Ga2AlB2P5 (Cm) (on the lattice of Ga2AlB2As5) was studied in DFT-r2SCAN, where its mean NN distance equals 2.188 angstrom and its mean radius of the first coordination shell around the phosphorus site equals 2.266 angstrom.